r2SCAN meta-GGA run on amorphous-phase InGaZnO4, Zn atom (bonded to 4 O; to 5 O without the defect; 2.46 Å from the defect) at an O vacancy holding two H (charge +2; as one H on metal and a hydroxyl; the missing O was bonded to 1 In, 1 Ga and 1 Zn; nearest metals Ga at 1.8 Å, In at 2.4 Å, Zn at 2.5 Å, Zn at 3.0 Å and Ga at 3.6 Å) (remark: such values missed their lab check; a learned potential made the glass) finished: ⁶⁷Zn quadrupolar coupling constant C_Q = 16.7 MHz, electric field gradient asymmetry parameter = 0.69
HSE06 on r2SCAN geometries run on amorphous 3:1:2 indium-gallium-zinc oxide, Zn atom (bonded to 4 O; 3.70 Å from the defect) at interstitial H (charge -1; as H on metal; nearest metals Zn at 1.8 Å, In at 1.9 Å, In at 2.8 Å, Zn at 3.1 Å and Ga at 3.3 Å) (remark: such values missed their lab check; a learned potential made the glass; usually not the lowest form at this charge) finished: ⁶⁷Zn quadrupolar coupling constant C_Q = -27.6 MHz
LAK on r2SCAN geometries run on amorphous Ga-Zn oxide (Ga:Zn = 1:1), Zn atom (bonded to 4 O; 3.78 Å from the defect) at an O vacancy holding one H (charge +1; as H on metal; the missing O was bonded to 2 Ga and 2 Zn; nearest metals Zn at 1.6 Å, Zn at 1.9 Å, Ga at 3.1 Å, Zn at 3.1 Å and Ga at 3.2 Å) (remark: such values missed their lab check; a learned potential made the glass; includes a lasting rearrangement of the glass) finished: ⁶⁷Zn quadrupolar coupling constant C_Q = 14.7 MHz
r2SCAN meta-GGA run on amorphous In-Ga-Zn oxide (In:Ga:Zn = 2:1:2), Zn atom (bonded to 4 O; 3.07 Å from the defect) at interstitial H (charge -1; as H on metal; nearest metals In at 1.9 Å, In at 2.0 Å, Zn at 3.1 Å, Zn at 3.3 Å and Zn at 3.5 Å) (remark: such values missed their lab check; a learned potential made the glass; usually not the lowest form at this charge; includes a lasting rearrangement of the glass) finished: ⁶⁷Zn quadrupolar coupling constant C_Q = -22.8 MHz, electric field gradient asymmetry parameter = 0.29
HSE06 on r2SCAN geometries run on amorphous Ga-Zn-O with Ga:Zn = 1:2, Zn atom (bonded to 4 O; 2.52 Å from the defect) at interstitial H (charge -1; as a hydroxyl; nearest metals Ga at 2.4 Å, Zn at 2.5 Å, Zn at 2.5 Å, Zn at 2.6 Å and Zn at 3.0 Å) (remark: such values missed their lab check; a learned potential made the glass; it may ionize in a larger cell; metals trap two of the electrons, and in HSE06 such forms are almost never as stable as charge +1) finished: ⁶⁷Zn quadrupolar coupling constant C_Q = -15.8 MHz
LAK on r2SCAN geometries run on amorphous Ga-Zn-O with Ga:Zn = 1:5, Zn atom (bonded to 4 O; to 3 O without the defect; 2.52 Å from the defect) at interstitial H (charge -1; as a hydroxyl; nearest metals Zn at 2.3 Å, Zn at 2.4 Å, Ga at 2.5 Å, Zn at 2.5 Å and Zn at 2.6 Å) (remark: such values missed their lab check; a learned potential made the glass; it may ionize in a larger cell; metals trap two of the electrons, and in HSE06 such forms are almost never as stable as charge +1; includes a lasting rearrangement of the glass; the sign means little, as η is near 1) finished: ⁶⁷Zn quadrupolar coupling constant C_Q = 28.6 MHz
r2SCAN with semicore states run on amorphous 1:1:2 indium-gallium-zinc oxide, Zn atom (bonded to 4 O at 1.88 to 2.04 Å), defect-free quenched configuration #3 (remark: such values missed their lab check; a learned potential made the glass) finished: ⁶⁷Zn quadrupolar coupling constant C_Q = 23.4 MHz
LAK on r2SCAN geometries run on amorphous 5:1:6 indium-gallium-zinc oxide, Zn atom (neighbours O at 1.95, 2.03, 2.03 and 2.06 Å; nearest metal In at 2.97 Å; 3.75 Å from the defect) at an O vacancy (charge +2; the missing O was bonded to 4 In; nearest metals In at 1.8 Å, In at 2.2 Å, In at 2.2 Å, In at 2.8 Å and In at 3.6 Å) (remark: such values missed their lab check; a learned potential made the glass; includes a lasting rearrangement of the glass) finished: ⁶⁷Zn quadrupolar coupling constant C_Q = -15.8 MHz, electric field gradient asymmetry parameter = 0.84
HSE06 on r2SCAN geometries run on amorphous In-Zn-O with In:Zn = 5:1, Zn atom (neighbours O at 1.95, 1.98, 2.06 and 2.17 Å; nearest metal Zn at 2.72 Å; 2.54 Å from the defect) at an O vacancy (charge +2; the missing O was bonded to 3 In and 1 Zn; nearest metals Zn at 2.5 Å, In at 2.6 Å, In at 2.7 Å, In at 2.7 Å and In at 3.0 Å) (remark: such values missed their lab check; a learned potential made the glass) finished: ⁶⁷Zn quadrupolar coupling constant C_Q = 35.0 MHz, electric field gradient asymmetry parameter = 0.83
LAK on r2SCAN geometries run on amorphous Ga-Zn-O with Ga:Zn = 2:1, Zn atom (bonded to 4 O; 3.36 Å from the defect) at interstitial H (charge +1; as a hydroxyl; nearest metals Zn at 2.3 Å, Ga at 2.4 Å, Zn at 2.6 Å, Zn at 2.8 Å and Ga at 3.1 Å) (remark: such values missed their lab check; a learned potential made the glass) finished: ⁶⁷Zn quadrupolar coupling constant C_Q = -22.7 MHz
LAK on r2SCAN geometries run on amorphous In-Zn oxide (In:Zn = 1:3), Zn atom (bonded to 4 O; to 5 O without the defect; 2.75 Å from the defect) at an O vacancy holding one H (charge -1; as H on metal; the missing O was bonded to 1 In and 3 Zn; nearest metals In at 1.4 Å, Zn at 1.8 Å, Zn at 2.1 Å, Zn at 2.7 Å and Zn at 3.3 Å) (remark: such values missed their lab check; a learned potential made the glass; it may ionize in a larger cell; metals trap two of the electrons, and in HSE06 such forms are almost never as stable as charge +1; the sign means little, as η is near 1) finished: ⁶⁷Zn quadrupolar coupling constant C_Q = -21.1 MHz
r2SCAN meta-GGA run on amorphous 1:3:6 indium-gallium-zinc oxide, Zn atom (bonded to 4 O at 1.88 to 1.99 Å), defect-free quenched configuration #1 (remark: such values missed their lab check; a learned potential made the glass) finished: ⁶⁷Zn quadrupolar coupling constant C_Q = -17.0 MHz, electric field gradient asymmetry parameter = 0.79
HSE06 on r2SCAN geometries run on amorphous In-Zn-O with In:Zn = 1:1, Zn atom (bonded to 4 O; 3.05 Å from the defect) at interstitial H (charge -1; as a hydroxyl; nearest metals Zn at 2.3 Å, In at 2.5 Å, In at 2.6 Å, In at 2.8 Å and In at 2.8 Å) (remark: such values missed their lab check; a learned potential made the glass; metals trap two of the electrons, and in HSE06 such forms are almost never as stable as charge +1; includes a lasting rearrangement of the glass; the sign means little, as η is near 1) finished: ⁶⁷Zn quadrupolar coupling constant C_Q = -12.8 MHz
LAK on r2SCAN geometries run on amorphous 1:3:2 indium-gallium-zinc oxide, Zn atom (bonded to 4 O at 1.93 to 2.00 Å), defect-free quenched configuration #7 (remark: such values missed their lab check; a learned potential made the glass) finished: ⁶⁷Zn quadrupolar coupling constant C_Q = 15.2 MHz
r2SCAN meta-GGA run on amorphous 2:2:1 indium-gallium-zinc oxide, Zn atom (bonded to 5 O; 3.27 Å from the defect) at interstitial H (charge -1; as H on metal; nearest metals Ga at 1.6 Å, In at 2.5 Å, Zn at 3.3 Å, Zn at 3.3 Å and In at 3.3 Å) (remark: such values missed their lab check; a learned potential made the glass; usually not the lowest form at this charge) finished: ⁶⁷Zn quadrupolar coupling constant C_Q = -17.2 MHz, electric field gradient asymmetry parameter = 0.21
HSE06 on r2SCAN geometries run on amorphous 2:1:3 indium-gallium-zinc oxide, Zn atom (bonded to 5 O; 2.73 Å from the defect) at interstitial H (charge -1; as H on metal; nearest metals In at 1.7 Å, Ga at 2.6 Å, Zn at 2.7 Å, Ga at 2.8 Å and Zn at 3.1 Å) (remark: such values missed their lab check; a learned potential made the glass; usually not the lowest form at this charge; includes a lasting rearrangement of the glass) finished: ⁶⁷Zn quadrupolar coupling constant C_Q = 25.3 MHz
HSE06 on r2SCAN geometries run on amorphous 4:2:3 indium-gallium-zinc oxide, Zn atom (bonded to 3 O; to 4 O without the defect; 2.50 Å from the defect) at interstitial H (charge -1; as a hydroxyl; nearest metals Ga at 2.3 Å, Zn at 2.5 Å, Zn at 2.5 Å, Zn at 2.5 Å and Ga at 2.6 Å) (remark: such values missed their lab check; a learned potential made the glass; it may ionize in a larger cell; metals trap two of the electrons, and in HSE06 such forms are almost never as stable as charge +1; the sign means little, as η is near 1) finished: ⁶⁷Zn quadrupolar coupling constant C_Q = -13.2 MHz
LAK on r2SCAN geometries run on amorphous 3:1:1 indium-gallium-zinc oxide, Zn atom (bonded to 4 O; 2.45 Å from the defect) at interstitial H (charge +1; as a hydroxyl; nearest metals Zn at 2.4 Å, In at 2.6 Å, Ga at 2.7 Å, In at 3.1 Å and In at 3.1 Å) (remark: such values missed their lab check; a learned potential made the glass) finished: ⁶⁷Zn quadrupolar coupling constant C_Q = -27.7 MHz